DFT results

| crystal | symmetry | method | remark | ΔH_f [eV atom⁻¹] |
|---|---|---|---|---|
| lithium hafnium rhodium silicide (LiHfRhSi) | F-43m, no. 216 | TM | - | -0.8 |
| ZnScAsSe | R3m, no. 160 | DFT-PBEsol | - | -0.7 |
| cesium sodium lutetium iodide (Cs2NaLuI6) | Fm-3m, no. 225 | N12 | - | -1.4 |
| strontium thorium chloride (SrThCl6) | R-3, no. 148 | DFT-PBEsol | - | -2.3 |
| Ta3Nb2Mo | Cmmm | DFT (r2SCAN) | - | -0.1 |
| Ba4Pt4ZnCd3 intermetallic | Imm2, no. 44 | PET-MAD-S 1.6 (machine-learned potential) | - | -0.7 |
| Hg5ZnSe2Te4 | P3m1, no. 156 | SCAN+rVV10 | - | -0.2 |
| Hg3Zn3SeS3Te2 | Cm, no. 8 | DFT (LDA) | doubtful: it includes the strain energy of another functional's geometry | -0.4 |
| Zn3Mg3Se5Te | P3m1, no. 156 | DFT (LDA) | doubtful: it includes the strain energy of another functional's geometry | -0.8 |
| Pd3CuSn2 | P4/mmm | hybrid DFT (HSE06) | - | -0.5 |
| TaNb2Pd3 | P4/mmm | SG4 | - | -0.3 |
| lutetium tantalum oxide (LuTaO4) | I-4m2, no. 119 | SCAN+rVV10 | - | -3.5 |
| ZrSn3S6Se2 | C2/m, no. 12 | PET-OMat-S (machine-learned potential) | - | -0.6 |
| Ga3AlN2As2 | Cm, no. 8 | DFT-PBEsol | - | -0.3 |
| ZrSi5N8 | F-43m | PET-OMat-S (machine-learned potential) | - | -0.9 |
| rubidium lithium sulfide (RbLiS) | F-43m, no. 216 | DFT (r2SCAN) | - | -1.0 |
| Na8SeS3 | Pm-3m | TPSS | - | -1.1 |
| CsAsS2 | R-3m | DFT-PBEsol | - | -0.6 |
| Ti2Ge | I4/mcm | rev-vdW-DF2 | - | -0.5 |
| thallium vanadium sulfide (Tl3VS4) | I-43m, no. 217 | hybrid DFT (HSE06) | - | -0.7 |
| silver calcium antimonide (Ag4CaSb2) | R-3m, no. 166 | DFT (LDA) | - | -0.3 |
| MgScCuZn intermetallic | F-43m, no. 216 | SevenNet-l3i5 (machine-learned potential) | - | -0.3 |
| Ag2ZnSiTe4 | I-42m, no. 121 | BLYP | doubtful: it includes the strain energy of another functional's geometry | -0.1 |
| Ag2Ga2SSe3 | C2 | DFT-PBEsol | - | -0.4 |
| Mg2La2CuAgP4 | Cm, no. 8 | MACE-MPA-0 (machine-learned potential) | - | -0.9 |
| Mg2Sc2Cu intermetallic | I4/mmm, no. 139 | DFT (LDA) | doubtful: it includes the strain energy of another functional's geometry | -0.1 |
| LiThNSe | R-3m, no. 166 | PET-MAD-S 1.6 (machine-learned potential) | - | -1.9 |
| B6AlP5As2 | R3m, no. 160 | PET-OMat-S (machine-learned potential) | - | -0.2 |
| calcium platinum hydride (Ca2PtH4) | I4/mmm, no. 139 | hybrid DFT (HSE06) | - | -0.7 |
| Cd3Hg2S4Se | R3m, no. 160 | MACE-MPA-0 (machine-learned potential) | - | -0.4 |
| CdZnSSe | R3m, no. 160 | DFT-PBEsol | - | -0.6 |
| ScRuNiIn intermetallic | F-43m, no. 216 | BLYP | - | -0.4 |